First-principles data

A pair made of N incorporated on the O sublattice and Ag incorporated on the Zn sublattice (N_O–Ag_Zn) in zincite (ZnO) (charge +2, spin 1, about Cs symmetry, nucleus: Zn with 3 O at 1.91 to 1.93 Å and 1 N at 2.05 Å, 2.05 Å from the atom with the most spin) was studied in DD-PBE0 on HSE06 geometries (remark: rough, as it's sensitive to the k-mesh; the isotropic part lacks core polarization), where its isotropic part of the zinc-67 hyperfine coupling equals 7.55 MHz and its Zn-67 anisotropic HFCC A_dip (A∥ = A_iso + 2A_dip) equals 3.51 MHz.